Computed values

r²SCAN+D4 predicts that hexagonal lithium diselenide [P63/mmc] has a G of 17 GPa and an elastic modulus of 44 GPa. r²SCAN+U gives calcite-type chromium borate a G of 125 GPa and an elastic modulus of 315 GPa. r²SCAN+U gives monoclinic NbV3O10 [Pc] a G of 64 GPa and an elastic modulus of 164 GPa. r²SCAN+rVV10 predicts that tetragonal DyHS [P4/nmm] has a G of 63 GPa and an elastic modulus of 157 GPa. r²SCAN+rVV10 gives orthorhombic CuPS [Pnma] a G of 44 GPa and an elastic modulus of 114 GPa. DFT (r2SCAN) gives orthorhombic KTiTaO5 [Pnma] a G of 41 GPa and an elastic modulus of 105 GPa. r²SCAN+rVV10 gives monoclinic BiSbSeS3 [C2/m] a G of 16 GPa and an elastic modulus of 41 GPa. DFT (r2SCAN) gives tetragonal ZnIn3Pb3 [P4/nmm] a G of 9 GPa and an elastic modulus of 25 GPa. r²SCAN+rVV10 gives trigonal WB2S4 [P-3m1] a G of 43 GPa and an elastic modulus of 103 GPa. r²SCAN+rVV10 gives Cs4Zn2SnGeTe8 [P-1] a G of 7 GPa and an elastic modulus of 19 GPa. r²SCAN+U+rVV10 gives NiGa2O4 [Imma] a G of 93 GPa and an elastic modulus of 245 GPa. DFT (r2SCAN) predicts that orthorhombic HfTaB2 [Amm2] has a G of 197 GPa and an elastic modulus of 466 GPa.